## rhombohedral Cd4SSeTe2 (R3m, rhombohedral), P = 3 GPa
SevenNet-l3i5 (machine-learned potential) results
remark: without LO-TO splitting
highest optical phonon frequency at Γ: 200 cm^-1

## orthorhombic Al4InSbAs4 (Imm2, orthorhombic)
AM05 results
electron effective mass m*: 0.11 m_0

## monoclinic Ga3In2P4Sb (Cm, monoclinic)
PBEsol results
V/N: 23.7 Å³/atom

## MgCd3Pb2O8 (R-3m)
PET-OMat-S+D3(BJ) (machine-learned potential) results
V/N: 14.3 Å³/atom

## tetragonal Co3FeSc6Mg2 (I4mm, tetragonal)
r²SCAN results
net spin moment: 0.11 μB/atom

## monoclinic MoMgS4 (P2/c, monoclinic)
r²SCAN results
ΔH_f: -0.75 eV/atom

## CaV2O5 (Pmmn)
r²SCAN results
V/N: 12.4 Å³/atom

## orthorhombic Bi3Sr2 (Immm, orthorhombic)
r²SCAN results
electronic density of states near the Fermi level (within about 0.2 eV): 0.431 states/eV per atom
isotropic shear modulus μ (Hill approximation): 18.39 GPa
modulus of elasticity (Hill average): 47.43 GPa
VRH Poisson's ratio: 0.289
longitudinal acoustic velocity (polycrystalline average): 2.885 km s⁻¹
isotropic aggregate V_S: 1.570 km s⁻¹

## monoclinic AuPt4 (C2/m, monoclinic)
PET-OMat-S (machine-learned potential) results
lowest ω_opt(Γ) (< 0 if imaginary): 27.08 cm^-1

## Mg2PN3 (Cmc21), -0.5% uniaxial strain along [001]
r²SCAN results
strain energy: 0.129 meV/atom
uniaxial stress (+ tensile, − compressive): -0.771 GPa

## HfZrGe2As2 (P4mm)
PBEsol results
theoretical bandgap energy: 0.00 eV

## orthorhombic ZrGeO4 (zirconium germanate) (Cmmm, orthorhombic)
MACE-MPA-0 (machine-learned potential) results
K_0: 196 GPa
measured: ZrGeO4 (I41/a): bulk modulus = 238 GPa

## tetragonal TiHfSi (P4/nmm, tetragonal)
MACE-MPA-0 (machine-learned potential) results
K_0: 157 GPa

## BaSrSe2O6 (R-3)
HSE06 results
theoretical bandgap energy: 5.72 eV

## ScInAl2N4 (P2/m), at 4 GPa
PBEsol results
remark: without LO-TO splitting
highest optical phonon frequency at Γ: 673 cm^-1

## tetragonal Al6Cu2RhPt3 (I4mm, tetragonal), -1% biaxial strain parallel to (001)
HSE06 results
V/N: 13.7 Å³/atom

## MgTiRhTl (F-43m)
PBEsol results
c44: 48.84 GPa
VRH Poisson's ratio: 0.424

## cubic BaPO3 (Fm-3m, cubic)
PBEsol results
ΔH_f: -2.06 eV/atom

## δ′-niobium nitride, uniaxial [1-100] strain of +1.5%
WC+SOC results
electronic density of states near the Fermi level (within about 0.2 eV): 0.213 states/eV per atom
average band velocity magnitude at E_F: 4.491 10⁵ m/s

## orthorhombic AgCd3NbTa5 (Amm2, orthorhombic)
PBEsol results
ΔH_f: 0.14 eV/atom

## SrZn5 (F-43m)
LDA results
remark: doubtful
electronic density of states near the Fermi level (within about 0.2 eV): 0.433 states/eV per atom

## Mg3S2Se (Immm)
PBEsol results
V/N: 18.3 Å³/atom

## monoclinic CaCu2SiS3Se (Cm, monoclinic)
r²SCAN results
ΔH_f: -0.97 eV/atom

## hexagonal PdBaO3 (P6_3mc, hexagonal), uniaxial [11-20] strain of +2.4%
BLYP results
V/N: 16.7 Å³/atom